Computed values

r2SCAN+rVV10 gives a Pca2_1 Hf0.5Zr0.5O2 (101) slab in vacuum (6 cation layers) (polar axis along c, alternating Hf and Zr planes, 3 H2O adsorbed on each surface and 1 H⁺ transferred from the positive to the negative surface per 37 Å² cell) (remark: not checked against measurements) a mean cation Bader charge in cation layer 1 (counted from the polarization's positive face) of 2.67 e, a mean cation Bader charge in cation layer 2 (counted from the polarization's positive face) of 2.68 e, a mean cation Bader charge in cation layer 3 (counted from the polarization's positive face) of 2.67 e, a mean cation Bader charge in cation layer 4 (counted from the polarization's positive face) of 2.67 e, a mean cation Bader charge in cation layer 5 (counted from the polarization's positive face) of 2.68 e and a mean cation Bader charge in cation layer 6 (counted from the polarization's positive face) of 2.67 e.